L12 Al3Zr, r2SCAN lattice parameters and atomic positions by HSE06 + Boltzmann transport with a constant relaxation time (remark: the same calculation in r2SCAN missed its lab check on Hall coefficients for a constant mean free path) => ordinary Hall effect (OHE) coefficient at 295 K (weak field, negative for electrons) -2.12 ×10⁻¹⁰ m³/C
TiPdGe in Pnma, at the r2SCAN equilibrium geometry, lattice constants ordered b < a < c by r²SCAN + Boltzmann transport with a constant relaxation time (remark: this method missed its lab check on Hall coefficients for a constant mean free path; its Fermi surface is small, so slight doping could change this greatly) => weak-field ordinary Hall coefficient at 295 K with the magnetic field along the a axis -25.4 ×10⁻¹⁰ m³/C, initial slope dρ_H/dB of the ordinary Hall resistivity for B ∥ b at 295 K (negative if electron-like) 68.2 ×10⁻¹⁰ m³/C, low-field ordinary Hall coefficient RH at 295 K for B ∥ c 33.8 ×10⁻¹⁰ m³/C, orientationally averaged weak-field ordinary Hall coefficient at 295 K 25.5 ×10⁻¹⁰ m³/C
Sr3Ag2 in R-3, r2SCAN structure by HSE06 + Boltzmann transport with a constant mean free path (remark: the same calculation in r2SCAN missed its lab check) => weak-field ordinary Hall coefficient at 295 K with the magnetic field along the a axis -1.60 ×10⁻¹⁰ m³/C, low-field ordinary Hall coefficient RH at 295 K for B ∥ c -1.65 ×10⁻¹⁰ m³/C, orientationally averaged weak-field ordinary Hall coefficient at 295 K -1.62 ×10⁻¹⁰ m³/C
antiperovskite Y3TlC in Pm-3m, r2SCAN lattice parameters and atomic positions by r²SCAN + spin-orbit coupling + Boltzmann transport with a constant mean free path (remark: the same calculation in r2SCAN missed its lab check; its Fermi surface is small, so slight doping could change this greatly) => ordinary Hall effect (OHE) coefficient at 295 K (weak field, negative for electrons) -174 ×10⁻¹⁰ m³/C
Y2Ni2In in Cmmm, structure optimized with r2SCAN, axes chosen so that b > a > c by LAK + Boltzmann transport with a constant relaxation time (remark: the same calculation in r2SCAN missed its lab check on Hall coefficients for a constant mean free path; a component's sign depends on the scattering that is assumed; so anisotropic that a polycrystal's value can lie far from the mean) => weak-field ordinary Hall coefficient at 295 K with the magnetic field along the a axis -2.67 ×10⁻¹⁰ m³/C, initial slope dρ_H/dB of the ordinary Hall resistivity for B ∥ b at 295 K (negative if electron-like) -0.127 ×10⁻¹⁰ m³/C, low-field ordinary Hall coefficient RH at 295 K for B ∥ c -0.887 ×10⁻¹⁰ m³/C, orientationally averaged weak-field ordinary Hall coefficient at 295 K -1.23 ×10⁻¹⁰ m³/C
CaBe2Ge2-type SrPt2As2, r2SCAN lattice parameters and atomic positions by PBEsol + Boltzmann transport with a constant relaxation time (remark: the same calculation in r2SCAN missed its lab check on Hall coefficients for a constant mean free path; so anisotropic that a polycrystal's value can lie far from the mean) => weak-field ordinary Hall coefficient at 295 K with the magnetic field along the a axis 6.63 ×10⁻¹⁰ m³/C, low-field ordinary Hall coefficient RH at 295 K for B ∥ c -2.38 ×10⁻¹⁰ m³/C, orientationally averaged weak-field ordinary Hall coefficient at 295 K 3.63 ×10⁻¹⁰ m³/C
LuAu4 in I4/m, r2SCAN lattice parameters and atomic positions by r²SCAN + Boltzmann transport with a constant relaxation time (remark: this method missed its lab check on Hall coefficients for a constant mean free path) => weak-field ordinary Hall coefficient at 295 K with the magnetic field along the a axis 2.09 ×10⁻¹⁰ m³/C, low-field ordinary Hall coefficient RH at 295 K for B ∥ c -0.980 ×10⁻¹⁰ m³/C, orientationally averaged weak-field ordinary Hall coefficient at 295 K 1.07 ×10⁻¹⁰ m³/C
α-ThSi2-type LaSi2, r2SCAN lattice parameters and atomic positions by PBEsol + Boltzmann transport with a constant mean free path (remark: the same calculation in r2SCAN missed its lab check) => weak-field ordinary Hall coefficient at 295 K with the magnetic field along the a axis -3.14 ×10⁻¹⁰ m³/C, low-field ordinary Hall coefficient RH at 295 K for B ∥ c 1.95 ×10⁻¹⁰ m³/C, orientationally averaged weak-field ordinary Hall coefficient at 295 K -1.44 ×10⁻¹⁰ m³/C
TaNiTe2 in Pmna, r2SCAN-relaxed structure, c < b < a by r²SCAN + Boltzmann transport with a constant mean free path (remark: this method missed its lab check; without dispersion, so weakly bound layers or chains may lie too far apart; the bands' parts of the mean Hall coefficient nearly cancel, so unequal scattering could change even its sign; so anisotropic that a polycrystal's value can lie far from the mean) => weak-field ordinary Hall coefficient at 295 K with the magnetic field along the a axis -10.2 ×10⁻¹⁰ m³/C, initial slope dρ_H/dB of the ordinary Hall resistivity for B ∥ b at 295 K (negative if electron-like) 11.1 ×10⁻¹⁰ m³/C, low-field ordinary Hall coefficient RH at 295 K for B ∥ c -14.9 ×10⁻¹⁰ m³/C, orientationally averaged weak-field ordinary Hall coefficient at 295 K -4.63 ×10⁻¹⁰ m³/C
Ti3O in P-31c, r2SCAN lattice parameters and atomic positions by LAK + Boltzmann transport with a constant relaxation time (remark: the same calculation in r2SCAN missed its lab check on Hall coefficients for a constant mean free path; the mean Hall coefficient's sign depends on the scattering that is assumed; so anisotropic that a polycrystal's value can lie far from the mean) => weak-field ordinary Hall coefficient at 295 K with the magnetic field along the a axis -4.09 ×10⁻¹⁰ m³/C, low-field ordinary Hall coefficient RH at 295 K for B ∥ c 10.7 ×10⁻¹⁰ m³/C, orientationally averaged weak-field ordinary Hall coefficient at 295 K 0.842 ×10⁻¹⁰ m³/C
ZrBr in R-3m, r2SCAN lattice parameters and atomic positions by PBEsol + Boltzmann transport with a constant relaxation time (remark: the same calculation in r2SCAN missed its lab check on Hall coefficients for a constant mean free path; without dispersion, so weakly bound layers or chains may lie too far apart; its Fermi surface is small, so slight doping could change this greatly; it has a gap, or nearly one, in some functional, so may be no metal; the mean Hall coefficient's sign depends on the scattering that is assumed; so anisotropic that a polycrystal's value can lie far from the mean; numerically unsure, as it hardly conducts in one direction) => weak-field ordinary Hall coefficient at 295 K with the magnetic field along the a axis -45.1 ×10⁻¹⁰ m³/C, low-field ordinary Hall coefficient RH at 295 K for B ∥ c 126 ×10⁻¹⁰ m³/C, orientationally averaged weak-field ordinary Hall coefficient at 295 K 12.0 ×10⁻¹⁰ m³/C
ZrCo6Ge6 in P6/mmm, r2SCAN lattice parameters and atomic positions by r²SCAN + spin-orbit coupling + Boltzmann transport with a constant mean free path (remark: the same calculation in r2SCAN missed its lab check; so anisotropic that a polycrystal's value can lie far from the mean) => weak-field ordinary Hall coefficient at 295 K with the magnetic field along the a axis 0.557 ×10⁻¹⁰ m³/C, low-field ordinary Hall coefficient RH at 295 K for B ∥ c 5.55 ×10⁻¹⁰ m³/C, orientationally averaged weak-field ordinary Hall coefficient at 295 K 2.22 ×10⁻¹⁰ m³/C
Pt3Ga in I4/mcm, r2SCAN lattice parameters and atomic positions by LAK + Boltzmann transport with a constant mean free path (remark: the same calculation in r2SCAN missed its lab check; the lattice has imaginary phonons at 295 K in one or more functionals; the mean Hall coefficient's sign depends on the scattering that is assumed) => weak-field ordinary Hall coefficient at 295 K with the magnetic field along the a axis -0.780 ×10⁻¹⁰ m³/C, low-field ordinary Hall coefficient RH at 295 K for B ∥ c 0.043 ×10⁻¹⁰ m³/C, orientationally averaged weak-field ordinary Hall coefficient at 295 K -0.506 ×10⁻¹⁰ m³/C
YNi2B2C in I4/mmm, r2SCAN structure by r²SCAN + spin-orbit coupling + Boltzmann transport with a constant relaxation time (remark: the same calculation in r2SCAN missed its lab check on Hall coefficients for a constant mean free path) => weak-field ordinary Hall coefficient at 295 K with the magnetic field along the a axis -1.44 ×10⁻¹⁰ m³/C, low-field ordinary Hall coefficient RH at 295 K for B ∥ c -1.62 ×10⁻¹⁰ m³/C, orientationally averaged weak-field ordinary Hall coefficient at 295 K -1.50 ×10⁻¹⁰ m³/C
BaSi in Cmcm, axes c < a < b by r²SCAN + Boltzmann transport with electron-phonon scattering (remark: this method missed its lab check on Hall coefficients for a constant mean free path; so anisotropic that a polycrystal's value can lie far from the mean; the functionals disagree on the Hall coefficient's sign) => weak-field ordinary Hall coefficient at 295 K with the magnetic field along the a axis -33.3 ×10⁻¹⁰ m³/C, initial slope dρ_H/dB of the ordinary Hall resistivity for B ∥ b at 295 K (negative if electron-like) 102 ×10⁻¹⁰ m³/C, low-field ordinary Hall coefficient RH at 295 K for B ∥ c -27.6 ×10⁻¹⁰ m³/C, orientationally averaged weak-field ordinary Hall coefficient at 295 K 13.6 ×10⁻¹⁰ m³/C, 295 K Hall mobility calculated from directional means (phonon scattering only) 20 cm²/Vs
CaZn11 in I4_1/amd, r2SCAN lattice parameters and atomic positions by HSE06 + Boltzmann transport with a constant relaxation time (remark: the same calculation in r2SCAN missed its lab check on Hall coefficients for a constant mean free path; the mean Hall coefficient's sign depends on the scattering that is assumed) => weak-field ordinary Hall coefficient at 295 K with the magnetic field along the a axis -2.99 ×10⁻¹⁰ m³/C, low-field ordinary Hall coefficient RH at 295 K for B ∥ c 0.101 ×10⁻¹⁰ m³/C, orientationally averaged weak-field ordinary Hall coefficient at 295 K -1.96 ×10⁻¹⁰ m³/C
Ca2Ag7 in Cmcm, at the r2SCAN equilibrium geometry, lattice constants ordered b < a < c by r²SCAN + spin-orbit coupling + Boltzmann transport with a constant relaxation time (remark: the same calculation in r2SCAN missed its lab check on Hall coefficients for a constant mean free path) => weak-field ordinary Hall coefficient at 295 K with the magnetic field along the a axis 2.99 ×10⁻¹⁰ m³/C, initial slope dρ_H/dB of the ordinary Hall resistivity for B ∥ b at 295 K (negative if electron-like) 1.13 ×10⁻¹⁰ m³/C, low-field ordinary Hall coefficient RH at 295 K for B ∥ c 4.67 ×10⁻¹⁰ m³/C, orientationally averaged weak-field ordinary Hall coefficient at 295 K 2.93 ×10⁻¹⁰ m³/C
PtGe2 in Pnnm, r2SCAN structure, axes c < a < b by HSE06 + Boltzmann transport with a constant relaxation time (remark: the same calculation in r2SCAN missed its lab check on Hall coefficients for a constant mean free path) => weak-field ordinary Hall coefficient at 295 K with the magnetic field along the a axis 6.64 ×10⁻¹⁰ m³/C, initial slope dρ_H/dB of the ordinary Hall resistivity for B ∥ b at 295 K (negative if electron-like) 2.86 ×10⁻¹⁰ m³/C, low-field ordinary Hall coefficient RH at 295 K for B ∥ c 4.05 ×10⁻¹⁰ m³/C, orientationally averaged weak-field ordinary Hall coefficient at 295 K 4.52 ×10⁻¹⁰ m³/C
Li3Au in Fm-3m, r2SCAN lattice parameters and atomic positions by r²SCAN + Boltzmann transport with a constant relaxation time (remark: this method missed its lab check on Hall coefficients for a constant mean free path; the lattice has imaginary phonons at 295 K in one or more functionals; the mean Hall coefficient's sign depends on the scattering that is assumed) => ordinary Hall effect (OHE) coefficient at 295 K (weak field, negative for electrons) 0.783 ×10⁻¹⁰ m³/C
Cu3Au-type Pt3In, r2SCAN lattice parameters and atomic positions by HSE06 + Boltzmann transport with a constant mean free path (remark: the same calculation in r2SCAN missed its lab check) => ordinary Hall effect (OHE) coefficient at 295 K (weak field, negative for electrons) 2.88 ×10⁻¹⁰ m³/C
1H-CaAlSi in P-6m2, r2SCAN lattice parameters and atomic positions by LAK + Boltzmann transport with a constant mean free path (remark: the same calculation in r2SCAN missed its lab check; the mean Hall coefficient's sign depends on the scattering that is assumed) => weak-field ordinary Hall coefficient at 295 K with the magnetic field along the a axis 0.182 ×10⁻¹⁰ m³/C, low-field ordinary Hall coefficient RH at 295 K for B ∥ c -1.83 ×10⁻¹⁰ m³/C, orientationally averaged weak-field ordinary Hall coefficient at 295 K -0.489 ×10⁻¹⁰ m³/C
LaNi2Si2 in I4/mmm, r2SCAN structure by HSE06 + Boltzmann transport with a constant relaxation time (remark: the same calculation in r2SCAN missed its lab check on Hall coefficients for a constant mean free path) => weak-field ordinary Hall coefficient at 295 K with the magnetic field along the a axis 1.86 ×10⁻¹⁰ m³/C, low-field ordinary Hall coefficient RH at 295 K for B ∥ c -1.75 ×10⁻¹⁰ m³/C, orientationally averaged weak-field ordinary Hall coefficient at 295 K 0.658 ×10⁻¹⁰ m³/C
C49 HfSi2, structure optimized with r2SCAN, axes chosen so that b > a > c by r²SCAN + Boltzmann transport with a constant mean free path (remark: this method missed its lab check; so anisotropic that a polycrystal's value can lie far from the mean) => weak-field ordinary Hall coefficient at 295 K with the magnetic field along the a axis -20.1 ×10⁻¹⁰ m³/C, initial slope dρ_H/dB of the ordinary Hall resistivity for B ∥ b at 295 K (negative if electron-like) -6.44 ×10⁻¹⁰ m³/C, low-field ordinary Hall coefficient RH at 295 K for B ∥ c -21.7 ×10⁻¹⁰ m³/C, orientationally averaged weak-field ordinary Hall coefficient at 295 K -16.1 ×10⁻¹⁰ m³/C
D022 VNi3 by r²SCAN + Boltzmann transport with electron-phonon scattering (remark: this method missed its lab check on Hall coefficients for a constant mean free path) => weak-field ordinary Hall coefficient at 295 K with the magnetic field along the a axis 2.07 ×10⁻¹⁰ m³/C, low-field ordinary Hall coefficient RH at 295 K for B ∥ c 2.48 ×10⁻¹⁰ m³/C, orientationally averaged weak-field ordinary Hall coefficient at 295 K 2.20 ×10⁻¹⁰ m³/C, 295 K Hall mobility calculated from directional means (phonon scattering only) 16 cm²/Vs
ScRuP in P-62m, r2SCAN lattice parameters and atomic positions by r²SCAN + spin-orbit coupling + Boltzmann transport with a constant relaxation time (remark: the same calculation in r2SCAN missed its lab check on Hall coefficients for a constant mean free path; so anisotropic that a polycrystal's value can lie far from the mean) => weak-field ordinary Hall coefficient at 295 K with the magnetic field along the a axis -0.047 ×10⁻¹⁰ m³/C, low-field ordinary Hall coefficient RH at 295 K for B ∥ c 41.3 ×10⁻¹⁰ m³/C, orientationally averaged weak-field ordinary Hall coefficient at 295 K 13.7 ×10⁻¹⁰ m³/C
CaPd2P2 in I4/mmm, r2SCAN lattice parameters and atomic positions by PBEsol + Boltzmann transport with a constant relaxation time (remark: the same calculation in r2SCAN missed its lab check on Hall coefficients for a constant mean free path; the mean Hall coefficient's sign depends on the scattering that is assumed) => weak-field ordinary Hall coefficient at 295 K with the magnetic field along the a axis -0.809 ×10⁻¹⁰ m³/C, low-field ordinary Hall coefficient RH at 295 K for B ∥ c 0.563 ×10⁻¹⁰ m³/C, orientationally averaged weak-field ordinary Hall coefficient at 295 K -0.352 ×10⁻¹⁰ m³/C
HfReSi in P-62m, r2SCAN lattice parameters and atomic positions by HSE06 + Boltzmann transport with a constant relaxation time (remark: the same calculation in r2SCAN missed its lab check on Hall coefficients for a constant mean free path; so anisotropic that a polycrystal's value can lie far from the mean) => weak-field ordinary Hall coefficient at 295 K with the magnetic field along the a axis 9.68 ×10⁻¹⁰ m³/C, low-field ordinary Hall coefficient RH at 295 K for B ∥ c 14.6 ×10⁻¹⁰ m³/C, orientationally averaged weak-field ordinary Hall coefficient at 295 K 11.3 ×10⁻¹⁰ m³/C
Hf9Ni11 in I4/m, r2SCAN lattice parameters and atomic positions by HSE06 + Boltzmann transport with a constant mean free path (remark: the same calculation in r2SCAN missed its lab check) => weak-field ordinary Hall coefficient at 295 K with the magnetic field along the a axis 4.51 ×10⁻¹⁰ m³/C, low-field ordinary Hall coefficient RH at 295 K for B ∥ c 10.3 ×10⁻¹⁰ m³/C, orientationally averaged weak-field ordinary Hall coefficient at 295 K 6.45 ×10⁻¹⁰ m³/C
BaAl2Si2 in Cmcm, r2SCAN structure, axes a < c < b by PBEsol + Boltzmann transport with a constant mean free path (remark: the same calculation in r2SCAN missed its lab check) => weak-field ordinary Hall coefficient at 295 K with the magnetic field along the a axis 3.18 ×10⁻¹⁰ m³/C, initial slope dρ_H/dB of the ordinary Hall resistivity for B ∥ b at 295 K (negative if electron-like) -25.8 ×10⁻¹⁰ m³/C, low-field ordinary Hall coefficient RH at 295 K for B ∥ c -0.372 ×10⁻¹⁰ m³/C, orientationally averaged weak-field ordinary Hall coefficient at 295 K -7.68 ×10⁻¹⁰ m³/C
Lu4Ni13C4 in Cmmm, structure optimized with r2SCAN, axes chosen so that b > a > c by r²SCAN + Boltzmann transport with a constant mean free path (remark: this method missed its lab check; a component's sign depends on the scattering that is assumed; the bands' parts of the mean Hall coefficient nearly cancel, so unequal scattering could change even its sign) => weak-field ordinary Hall coefficient at 295 K with the magnetic field along the a axis -2.37 ×10⁻¹⁰ m³/C, initial slope dρ_H/dB of the ordinary Hall resistivity for B ∥ b at 295 K (negative if electron-like) 4.58 ×10⁻¹⁰ m³/C, low-field ordinary Hall coefficient RH at 295 K for B ∥ c -0.045 ×10⁻¹⁰ m³/C, orientationally averaged weak-field ordinary Hall coefficient at 295 K 0.724 ×10⁻¹⁰ m³/C
BaMgSi in P4/nmm, r2SCAN structure by HSE06 + Boltzmann transport with a constant relaxation time (remark: the same calculation in r2SCAN missed its lab check on Hall coefficients for a constant mean free path; its Fermi surface is small, so slight doping could change this greatly; the mean Hall coefficient's sign depends on the scattering that is assumed; so anisotropic that a polycrystal's value can lie far from the mean) => weak-field ordinary Hall coefficient at 295 K with the magnetic field along the a axis -39.0 ×10⁻¹⁰ m³/C, low-field ordinary Hall coefficient RH at 295 K for B ∥ c -57.9 ×10⁻¹⁰ m³/C, orientationally averaged weak-field ordinary Hall coefficient at 295 K -45.3 ×10⁻¹⁰ m³/C
Lu3Pd2Ga9 in Immm, r2SCAN-relaxed structure, a < b < c by HSE06 + Boltzmann transport with a constant mean free path (remark: the same calculation in r2SCAN missed its lab check; a component's sign depends on the scattering that is assumed) => weak-field ordinary Hall coefficient at 295 K with the magnetic field along the a axis 6.76 ×10⁻¹⁰ m³/C, initial slope dρ_H/dB of the ordinary Hall resistivity for B ∥ b at 295 K (negative if electron-like) -2.30 ×10⁻¹⁰ m³/C, low-field ordinary Hall coefficient RH at 295 K for B ∥ c -5.14 ×10⁻¹⁰ m³/C, orientationally averaged weak-field ordinary Hall coefficient at 295 K -0.225 ×10⁻¹⁰ m³/C